Calculated properties

With PET-OMat-S (machine-learned potential), we obtain for Au2Cu3InSn6 (#164) a bulk modulus of 66 GPa. Calculations on Mg3La3PdAu2 (#189) with PBEsol yield a bulk modulus of 65 GPa. Calculations on IrNiAg5 (#8) with MACE-MPA-0 (machine-learned potential) yield a bulk modulus of 116 GPa. Calculations on ZrSc2Ir6Co3 (#12) with PBEsol yield a bulk modulus of 245 GPa. Calculations on CoNi3Cu2 (#99) with PET-OMat-S (machine-learned potential) yield a bulk modulus of 180 GPa. With PBEsol, we obtain for ordered MgSe0.75S0.25 (#160) a bulk modulus of 36 GPa. Calculations on Ti2Co2Cu (#127) with PBEsol yield a bulk modulus of 177 GPa. With SevenNet-0 (machine-learned potential), we obtain for Zr5NbC5 (#12) a bulk modulus of 215 GPa. With PBEsol, we obtain for ordered Hf0.5Ti0.5NiSi (#160) a bulk modulus of 168 GPa. Calculations on Fe3InSn2 (Cmmm) with PBEsol (remark: not the ground state) yield a bulk modulus of 120 GPa. Calculations on Ba5SrPd4Cd4 (C2/m) with PET-OMat-S (machine-learned potential) yield a bulk modulus of 28 GPa. With MACE-MPA-0 (machine-learned potential), we obtain for Co5CuGa4 (#123) a bulk modulus of 179 GPa. With MACE-MPA-0 (machine-learned potential), we obtain for NaAg3ZrSe2S2 (#35) a bulk modulus of 31 GPa. Calculations on ordered In0.25Al0.5Ga0.25P0.5Sb0.5 (#1) with r2SCAN yield a bulk modulus of 66 GPa. Calculations on LaYPt4Ni6 (#71) with r2SCAN yield a bulk modulus of 166 GPa. Calculations on Sr6ZrO8 (#225) with SOGGA11 yield a bulk modulus of 72 GPa.